Calculated properties

Crystal	Case	Method	Result
neutral complex [Ti(C₇H₄O₃)(OH)₂(H₂O)₂] in water	octahedral, singlet, ligand bound by 1 carboxyl O and 1 phenolic O; ligand, in any protonation state: salicylate	B3LYP-D4/C-PCM with 12 explicit outer waters	mean bond length from Ti to the ligand's phenolic O 1.946 Å; average Ti–O(carboxyl) bond length 1.954 Å; mean Ti–O(hydroxido) bond length 1.832 Å; mean titanium–oxygen distance for inner-sphere water ligands 2.185 Å; number of hydrogen bonds donated to outer-sphere water molecules 6; number of hydrogen bonds accepted from outer-sphere water molecules 4
neutral complex [Ti(C₆H₄O₂)(OH)₂(H₂O)₂] in water	octahedral, singlet, ligand bound by 2 phenolic O; ligand, in any protonation state: catecholate	B3LYP-D4/C-PCM with 12 explicit outer waters	mean bond length from Ti to the ligand's phenolic O 1.970 Å; mean Ti–O(hydroxido) bond length 1.841 Å; mean titanium–oxygen distance for inner-sphere water ligands 2.185 Å; number of hydrogen bonds donated to outer-sphere water molecules 6; number of hydrogen bonds accepted from outer-sphere water molecules 5
[TiO(C₆H₄O₂)(OH)₂]2- (solvent: water)	square pyramidal, singlet, ligand bound by 2 phenolic O; ligand, in any protonation state: catecholate	B3LYP-D4/C-PCM with 12 explicit outer waters	mean bond length from Ti to the ligand's phenolic O 2.044 Å; average Ti=O bond length 1.714 Å; mean Ti–O(hydroxido) bond length 1.917 Å; number of hydrogen bonds donated to outer-sphere water molecules 2; number of hydrogen bonds accepted from outer-sphere water molecules 7